Relaxed structures from a DFT study of In on Ga's site at the P core of the Lomer edge dislocation in GaP (F-43m)

They can include metastable forms and reference structures, such as a clean host or a free molecule. Learned potentials proposed many of the starting structures, and made any amorphous part.

The defect in the dipole's cell (Ga279InP280, charge +2), relaxed in r2SCAN:
560
Lattice="19.1433 -19.3605 -1.9294 19.1434 19.3605 1.9258 0 0 15.4207" pbc="T T T"
P 33.33 -4.854 -0.108
Ga 19.174 -17.289 -0.005
P 17.363 -15.864 -0.006
P 21.188 -15.914 -0.006
Ga 19.661 -11.772 -0.007
Ga 23.499 -11.811 -0.006
Ga 15.914 -11.667 -0.007
Ga 12.148 -11.503 -0.004
P 25.495 -10.465 -0.005
P 21.598 -10.393 -0.007
P 14.079 -10.256 -0.007
P 17.823 -10.332 -0.008
P 10.207 -10.249 -0.003
Ga 8.281 -6.418 0.001
Ga 12.126 -6.416 -0.006
Ga 15.883 -6.304 -0.009
Ga 19.606 -6.226 -0.006
Ga 23.457 -6.215 -0.005
Ga 31.299 -6.161 -0.023
Ga 27.379 -6.135 -0.005
P 10.205 -5.172 -0.002
P 6.453 -5.022 0.004
P 13.957 -5.019 -0.008
P 17.669 -4.841 -0.005
P 21.476 -4.83 -0.004
P 25.357 -4.775 -0.004
P 29.345 -4.664 -0.003
Ga 8.986 -1.203 0.001
Ga 11.418 -1.206 -0.004
Ga 5.314 -0.79 -0.001
Ga 15.102 -0.794 -0.004
Ga 1.467 -0.711 -0.005
Ga 18.956 -0.717 -0.003
Ga 22.838 -0.672 -0.003
Ga 26.785 -0.575 -0.006
Ga 31.887 -0.556 -0.015
Ga 35.897 -0.632 -0.027
P 18.804 -18.624 1.933
Ga 17.584 -14.506 1.922
Ga 21.4 -14.55 1.922
P 23.411 -13.208 1.921
P 19.543 -13.138 1.921
P 15.838 -12.989 1.922
Ga 10.206 -8.962 1.925
Ga 14.077 -8.966 1.92
Ga 17.832 -8.994 1.92
Ga 21.607 -9.004 1.921
Ga 25.489 -9.033 1.923
P 8.269 -7.704 1.929
P 12.144 -7.703 1.922
P 15.95 -7.618 1.919
P 19.698 -7.592 1.922
P 23.535 -7.618 1.923
P 27.418 -7.572 1.924
Ga 10.2 -3.9 1.925
Ga 6.563 -3.715 1.934
Ga 13.85 -3.71 1.918
Ga 17.479 -3.487 1.922
Ga 21.293 -3.456 1.924
Ga 25.216 -3.378 1.924
In 33.493 -3.353 1.924
Ga 29.31 -3.222 1.924
P 8.455 -2.442 1.927
P 11.954 -2.445 1.926
P 4.915 -2.126 1.927
P 15.509 -2.129 1.925
P 19.292 -2.065 1.925
P 23.144 -2.033 1.925
P 27.133 -1.928 1.924
P 35.675 -1.946 1.923
P 31.417 -1.848 1.924
Ga 7.863 1.825 1.926
Ga 12.546 1.818 1.927
Ga 3.886 2.014 1.925
Ga 16.528 2.007 1.927
Ga 20.392 2.056 1.927
Ga 24.179 2.118 1.926
Ga 34.524 2.12 1.921
Ga 27.701 2.58 1.925
Ga 31.001 2.585 1.922
P 10.207 2.972 1.926
P 5.994 3.321 1.923
P 14.419 3.313 1.929
P 18.375 3.435 1.929
P 22.196 3.491 1.928
P 25.758 3.775 1.925
P 32.946 3.779 1.922
P 29.349 4.13 1.924
Ga 8.269 7.406 1.925
Ga 12.142 7.405 1.926
Ga 16.058 7.542 1.928
Ga 19.897 7.581 1.929
Ga 23.644 7.689 1.928
Ga 27.41 7.857 1.925
P 10.205 8.869 1.925
P 14.062 8.89 1.927
P 17.96 8.959 1.929
P 21.734 9.024 1.93
P 25.478 9.103 1.928
Ga 16.109 13.118 1.907
Ga 19.948 13.134 1.928
Ga 23.67 13.052 1.93
P 18.077 14.532 1.927
P 21.887 14.519 1.928
Ga 19.661 -11.772 3.848
Ga 23.499 -11.811 3.849
Ga 15.913 -11.667 3.849
P 21.598 -10.393 3.849
P 14.079 -10.255 3.849
P 17.822 -10.332 3.848
Ga 12.126 -6.416 3.849
Ga 15.883 -6.304 3.846
Ga 19.606 -6.226 3.849
P 13.956 -5.019 3.847
P 17.669 -4.841 3.85
P 34.04 0.787 3.849
Ga 33.044 5.099 3.849
P 31.284 6.579 3.85
Ga 19.177 -17.287 3.859
P 17.363 -15.864 3.85
P 21.189 -15.913 3.852
Ga 12.148 -11.502 3.851
P 25.495 -10.465 3.851
P 10.207 -10.249 3.853
Ga 8.281 -6.418 3.857
Ga 23.457 -6.215 3.851
Ga 31.299 -6.161 3.871
Ga 27.379 -6.135 3.852
P 10.205 -5.172 3.853
P 6.453 -5.021 3.86
P 21.476 -4.83 3.851
P 25.357 -4.776 3.851
P 29.345 -4.663 3.851
Ga 8.986 -1.204 3.857
Ga 11.418 -1.206 3.852
Ga 5.314 -0.79 3.857
Ga 15.102 -0.794 3.852
Ga 1.468 -0.711 3.857
Ga 18.956 -0.717 3.853
Ga 22.838 -0.672 3.853
Ga 26.785 -0.575 3.854
Ga 31.888 -0.556 3.862
Ga 35.897 -0.632 3.872
P 7.422 0.503 3.853
P 12.994 0.495 3.856
P 3.517 0.669 3.853
P 16.904 0.663 3.855
P 20.777 0.712 3.854
P 24.661 0.787 3.854
P 28.23 1.302 3.853
P 30.468 1.324 3.862
Ga 10.206 4.444 3.854
Ga 6.156 4.707 3.852
Ga 14.255 4.702 3.856
Ga 18.159 4.801 3.856
Ga 21.975 4.849 3.855
Ga 25.659 5.095 3.854
Ga 29.35 5.373 3.852
P 8.249 5.959 3.853
P 12.164 5.957 3.854
P 16.147 6.144 3.857
P 20.016 6.215 3.857
P 23.721 6.368 3.855
P 27.417 6.578 3.853
Ga 10.205 10.315 3.853
Ga 14.067 10.324 3.854
Ga 17.949 10.351 3.856
Ga 21.722 10.363 3.857
Ga 25.478 10.393 3.856
P 16.02 11.737 3.855
P 23.605 11.739 3.858
P 12.135 11.784 3.854
P 19.857 11.765 3.856
Ga 18.303 15.909 3.853
Ga 22.094 15.874 3.855
P 20.292 17.301 3.852
P 33.329 -4.854 3.956
P 18.781 -18.643 5.778
Ga 17.583 -14.505 5.777
Ga 21.4 -14.549 5.779
P 23.411 -13.207 5.777
P 19.543 -13.138 5.776
P 15.838 -12.987 5.778
Ga 10.207 -8.961 5.78
Ga 14.077 -8.965 5.776
Ga 17.832 -8.993 5.775
Ga 21.607 -9.004 5.777
Ga 25.488 -9.033 5.778
P 8.269 -7.704 5.784
P 12.145 -7.702 5.777
P 15.95 -7.618 5.775
P 19.698 -7.592 5.777
P 23.535 -7.618 5.778
P 27.418 -7.573 5.78
Ga 10.197 -3.899 5.781
Ga 6.555 -3.714 5.789
Ga 13.849 -3.71 5.773
Ga 17.48 -3.487 5.777
Ga 21.297 -3.456 5.779
Ga 25.23 -3.377 5.779
Ga 33.471 -3.382 5.809
Ga 29.35 -3.232 5.779
P 8.45 -2.442 5.782
P 11.952 -2.446 5.782
P 4.902 -2.128 5.782
P 15.509 -2.129 5.78
P 19.294 -2.065 5.78
P 23.151 -2.034 5.78
P 35.551 -2.03 5.776
P 27.155 -1.93 5.78
P 31.545 -1.93 5.78
Ga 7.863 1.824 5.782
Ga 12.546 1.818 5.782
Ga 3.886 2.013 5.781
Ga 16.528 2.007 5.782
Ga 20.392 2.055 5.782
Ga 24.178 2.117 5.782
Ga 34.522 2.121 5.776
Ga 27.7 2.579 5.781
Ga 31 2.595 5.788
P 10.207 2.972 5.781
P 5.993 3.32 5.779
P 14.419 3.313 5.785
P 18.375 3.434 5.784
P 22.196 3.491 5.783
P 25.757 3.776 5.782
P 32.946 3.782 5.779
P 29.344 4.134 5.783
Ga 8.269 7.406 5.78
Ga 12.142 7.406 5.782
Ga 16.058 7.542 5.784
Ga 19.897 7.582 5.784
Ga 23.644 7.69 5.783
Ga 27.41 7.858 5.781
P 10.205 8.869 5.782
P 14.062 8.89 5.782
P 17.96 8.959 5.785
P 21.734 9.024 5.785
P 25.478 9.103 5.783
Ga 16.109 13.119 5.801
Ga 19.949 13.134 5.783
Ga 23.67 13.053 5.786
P 18.077 14.531 5.78
P 21.887 14.519 5.782
Ga 19.166 -17.3 7.705
P 17.363 -15.864 7.704
P 21.182 -15.919 7.704
Ga 19.66 -11.771 7.703
Ga 23.499 -11.81 7.704
Ga 15.914 -11.665 7.704
Ga 12.148 -11.5 7.706
P 25.495 -10.465 7.706
P 21.598 -10.393 7.704
P 14.08 -10.254 7.704
P 17.823 -10.33 7.703
P 10.207 -10.248 7.708
Ga 8.28 -6.418 7.712
Ga 12.126 -6.416 7.704
Ga 15.884 -6.304 7.701
Ga 19.607 -6.225 7.704
Ga 23.459 -6.214 7.706
Ga 27.382 -6.135 7.706
Ga 31.317 -6.139 7.71
P 10.204 -5.172 7.709
P 6.452 -5.021 7.715
P 13.956 -5.019 7.702
P 17.67 -4.84 7.705
P 21.478 -4.829 7.706
P 25.36 -4.775 7.706
P 33.341 -4.781 7.724
P 29.35 -4.664 7.707
Ga 8.983 -1.204 7.712
Ga 11.416 -1.205 7.707
Ga 5.308 -0.792 7.711
Ga 15.101 -0.794 7.707
Ga 1.456 -0.714 7.709
Ga 18.957 -0.717 7.708
Ga 22.84 -0.673 7.708
Ga 35.863 -0.67 7.705
Ga 26.789 -0.578 7.707
Ga 31.915 -0.574 7.706
P 7.418 0.501 7.707
P 12.993 0.494 7.711
P 3.509 0.666 7.707
P 16.904 0.662 7.71
P 20.778 0.712 7.709
P 24.663 0.785 7.708
P 34.041 0.789 7.704
P 28.233 1.297 7.707
P 30.473 1.301 7.706
Ga 10.206 4.444 7.709
Ga 6.155 4.707 7.707
Ga 14.255 4.701 7.711
Ga 18.159 4.8 7.711
Ga 21.975 4.849 7.711
Ga 25.659 5.095 7.709
Ga 33.045 5.1 7.706
Ga 29.348 5.376 7.71
P 8.248 5.958 7.708
P 12.164 5.956 7.71
P 16.147 6.143 7.712
P 20.016 6.214 7.712
P 23.721 6.368 7.711
P 27.415 6.581 7.71
P 31.283 6.58 7.705
Ga 10.2 10.307 7.716
Ga 14.068 10.319 7.713
Ga 17.957 10.34 7.718
Ga 21.724 10.362 7.713
Ga 25.478 10.394 7.711
P 16.031 11.719 7.724
P 23.605 11.739 7.713
P 12.127 11.768 7.722
P 19.858 11.764 7.711
Ga 18.26 15.906 7.708
Ga 22.075 15.875 7.71
P 20.262 17.297 7.707
P 18.781 -18.642 9.633
Ga 17.583 -14.505 9.631
Ga 21.4 -14.55 9.629
P 23.41 -13.208 9.63
P 19.543 -13.138 9.63
P 15.838 -12.987 9.631
Ga 10.206 -8.961 9.636
Ga 14.077 -8.965 9.631
Ga 17.833 -8.993 9.63
Ga 21.607 -9.004 9.632
Ga 25.489 -9.033 9.633
P 8.269 -7.704 9.639
P 12.144 -7.702 9.633
P 15.95 -7.618 9.63
P 19.699 -7.592 9.632
P 23.536 -7.618 9.633
P 27.419 -7.573 9.634
Ga 10.196 -3.899 9.636
Ga 6.554 -3.713 9.644
Ga 13.848 -3.71 9.628
Ga 17.48 -3.486 9.633
Ga 21.298 -3.456 9.634
Ga 25.231 -3.377 9.634
Ga 33.472 -3.377 9.634
Ga 29.353 -3.23 9.634
P 8.449 -2.442 9.638
P 11.951 -2.445 9.637
P 4.901 -2.128 9.638
P 15.509 -2.129 9.635
P 19.295 -2.065 9.635
P 23.152 -2.034 9.635
P 35.549 -2.032 9.633
P 27.157 -1.93 9.635
P 31.546 -1.927 9.634
Ga 7.86 1.823 9.636
Ga 12.545 1.818 9.637
Ga 3.881 2.011 9.635
Ga 16.529 2.006 9.637
Ga 20.393 2.055 9.637
Ga 24.18 2.116 9.636
Ga 34.525 2.121 9.631
Ga 27.703 2.577 9.634
Ga 31.002 2.58 9.634
P 10.206 2.971 9.636
P 5.99 3.319 9.633
P 14.419 3.312 9.639
P 18.376 3.433 9.639
P 22.197 3.49 9.637
P 25.759 3.774 9.636
P 32.944 3.778 9.632
P 29.351 4.126 9.634
Ga 8.267 7.403 9.637
Ga 12.142 7.403 9.638
Ga 16.059 7.539 9.64
Ga 19.9 7.578 9.642
Ga 23.644 7.69 9.638
Ga 27.408 7.861 9.636
P 10.203 8.864 9.64
P 14.062 8.887 9.64
P 17.964 8.952 9.644
P 21.734 9.023 9.64
P 25.476 9.105 9.638
Ga 16.101 13.141 9.64
Ga 19.949 13.133 9.638
Ga 23.669 13.053 9.641
P 18.079 14.53 9.636
P 21.886 14.519 9.637
P 33.341 -4.781 11.545
Ga 19.176 -17.287 11.552
P 17.363 -15.864 11.559
P 21.189 -15.913 11.556
Ga 19.66 -11.772 11.558
Ga 23.498 -11.811 11.559
Ga 15.914 -11.667 11.559
Ga 12.148 -11.502 11.561
P 25.495 -10.466 11.56
P 21.598 -10.393 11.559
P 14.079 -10.256 11.559
P 17.823 -10.332 11.558
P 10.207 -10.249 11.563
Ga 8.28 -6.418 11.567
Ga 12.126 -6.416 11.559
Ga 15.884 -6.304 11.557
Ga 19.607 -6.225 11.56
Ga 23.459 -6.214 11.561
Ga 27.382 -6.135 11.562
Ga 31.317 -6.139 11.559
P 10.204 -5.172 11.564
P 6.452 -5.021 11.57
P 13.956 -5.019 11.557
P 17.67 -4.84 11.56
P 21.478 -4.829 11.561
P 25.36 -4.775 11.562
P 29.35 -4.664 11.561
Ga 8.983 -1.203 11.567
Ga 11.416 -1.205 11.562
Ga 5.308 -0.792 11.566
Ga 15.101 -0.794 11.562
Ga 1.456 -0.714 11.564
Ga 18.957 -0.717 11.563
Ga 22.84 -0.672 11.563
Ga 35.863 -0.67 11.56
Ga 26.788 -0.578 11.562
Ga 31.915 -0.574 11.561
P 7.417 0.501 11.563
P 12.993 0.495 11.566
P 3.509 0.667 11.562
P 16.904 0.662 11.565
P 20.778 0.712 11.564
P 24.663 0.786 11.564
P 34.041 0.789 11.56
P 28.233 1.297 11.561
P 30.473 1.301 11.561
Ga 10.205 4.442 11.563
Ga 6.154 4.705 11.561
Ga 14.255 4.699 11.566
Ga 18.16 4.799 11.566
Ga 21.977 4.846 11.565
Ga 25.659 5.095 11.562
Ga 33.045 5.1 11.557
Ga 29.349 5.376 11.557
P 8.246 5.955 11.563
P 12.164 5.954 11.565
P 16.148 6.14 11.567
P 20.018 6.21 11.567
P 23.721 6.367 11.565
P 27.415 6.58 11.561
P 31.284 6.58 11.559
Ga 10.205 10.314 11.564
Ga 14.069 10.323 11.565
Ga 17.952 10.348 11.567
Ga 21.723 10.362 11.568
Ga 25.478 10.394 11.567
P 16.024 11.734 11.565
P 23.604 11.74 11.568
P 12.137 11.782 11.564
P 19.858 11.764 11.566
Ga 18.26 15.905 11.564
Ga 22.073 15.875 11.565
P 20.26 17.297 11.562
P 18.804 -18.624 13.478
Ga 17.584 -14.506 13.486
Ga 21.4 -14.55 13.486
P 23.411 -13.208 13.486
P 19.543 -13.138 13.486
P 15.838 -12.989 13.487
Ga 10.207 -8.962 13.49
Ga 14.077 -8.966 13.486
Ga 17.832 -8.994 13.485
Ga 21.607 -9.004 13.486
Ga 25.488 -9.033 13.488
P 8.269 -7.705 13.494
P 12.145 -7.703 13.487
P 15.95 -7.618 13.485
P 19.698 -7.592 13.487
P 23.535 -7.619 13.488
P 27.417 -7.574 13.488
Ga 10.197 -3.899 13.491
Ga 6.555 -3.714 13.499
Ga 13.849 -3.71 13.483
Ga 17.48 -3.486 13.488
Ga 21.297 -3.456 13.489
Ga 25.229 -3.377 13.49
Ga 33.47 -3.382 13.459
Ga 29.35 -3.232 13.489
P 8.45 -2.442 13.493
P 11.952 -2.445 13.491
P 4.902 -2.128 13.493
P 15.509 -2.129 13.49
P 19.294 -2.065 13.491
P 23.151 -2.034 13.49
P 35.551 -2.03 13.49
P 27.155 -1.93 13.49
P 31.545 -1.93 13.488
Ga 7.862 1.824 13.49
Ga 12.546 1.818 13.492
Ga 3.885 2.013 13.489
Ga 16.528 2.006 13.493
Ga 20.392 2.055 13.492
Ga 24.178 2.117 13.491
Ga 34.522 2.121 13.488
Ga 27.701 2.579 13.487
Ga 31 2.595 13.479
P 10.206 2.971 13.492
P 5.993 3.32 13.488
P 14.42 3.312 13.495
P 18.375 3.434 13.495
P 22.196 3.49 13.494
P 25.757 3.775 13.49
P 32.946 3.782 13.485
P 29.345 4.134 13.484
Ga 8.267 7.403 13.489
Ga 12.142 7.403 13.491
Ga 16.059 7.539 13.493
Ga 19.9 7.578 13.493
Ga 23.645 7.689 13.493
Ga 27.41 7.858 13.49
P 10.203 8.864 13.487
P 14.063 8.887 13.49
P 17.964 8.952 13.49
P 21.735 9.023 13.495
P 25.478 9.103 13.493
Ga 16.101 13.141 13.489
Ga 19.949 13.133 13.494
Ga 23.669 13.053 13.497
P 18.079 14.53 13.492
P 21.885 14.519 13.493
P 7.422 0.503 15.418
P 12.994 0.495 15.421
P 3.516 0.669 15.417
P 16.904 0.662 15.421
P 20.777 0.712 15.42
P 24.661 0.787 15.418
P 34.04 0.787 15.415
P 28.23 1.302 15.415
P 30.467 1.324 15.405
Ga 10.206 4.444 15.419
Ga 6.155 4.707 15.417
Ga 14.255 4.701 15.421
Ga 18.159 4.8 15.421
Ga 21.976 4.848 15.421
Ga 25.659 5.094 15.418
Ga 33.044 5.099 15.415
Ga 29.35 5.373 15.415
P 8.248 5.958 15.418
P 12.164 5.956 15.42
P 16.147 6.143 15.422
P 20.016 6.214 15.423
P 23.721 6.367 15.421
P 27.417 6.578 15.418
P 31.284 6.579 15.415
Ga 10.199 10.307 15.412
Ga 14.068 10.319 15.417
Ga 17.957 10.34 15.415
Ga 21.724 10.362 15.423
Ga 25.479 10.393 15.421
P 16.031 11.719 15.406
P 23.606 11.738 15.423
P 12.127 11.768 15.406
P 19.858 11.763 15.421
Ga 18.26 15.906 15.419
Ga 22.075 15.875 15.421
P 20.262 17.297 15.418
